Simulation summary

When Ir(C2H4)2Cp adsorbed on Ir(111) precovered with 5.6 NH per nm² (1.61 nm² cell) is calculated with rev-vdW-DF2 (remark: the search may have missed a lower arrangement of the layer), the Bader net charge Q_ads is 0.01 e, the work function change upon adsorption, ΔΦ is -0.05 eV and the upper end of the adsorbate's harmonic vibrational spectrum is 3158 cm⁻¹. We ran r²SCAN+rVV10 on a free-standing (101) film of 6 cation layers cut from tetragonal (P42/nmc) ZrO2 (indexed on a 3.6 × 3.6 × 5.2 Å cell, bare, doped with 1 Al for Zr and 1 F for O per 45 Å² cell, dopants in the second cation layer) (remark: not checked against measurements) and found that its average effective coordination number of Al is 4.1, its average length of the bonds formed by aluminum is 1.815 Å, its mean Al Bader charge is 2.51 e, its mean count of cations coordinating F is 3, its average length of the bonds formed by fluorine is 2.250 Å and its mean F Bader charge is -0.87 e. We ran HSE06 ΔSCF on r²SCAN geometries on Ti on Zr's site next to interstitial O in monoclinic ZrO2 [P21/c] (charge 0, atom: Ti with 7 O at 1.88 to 2.35 Å, part of the defect) (remark: such values missed their lab check, which had only other elements) and found that its Ti 2p core-level binding energy shift relative to substitutional Ti on the Zr site in charge state 0 is 0.00 eV. When H_i in a-In-Ti-O (In:Ti = 5:1) (mean over sites) is calculated with DD-PBE0 (remark: a learned potential made the glass; not checked against measurements; single trapped electrons weren't searched, and may be lower in hybrids), the energy below the CB edge at which the +1 and -1 charge states have equal formation energies (only the hydride counted for -1) is -0.63 eV.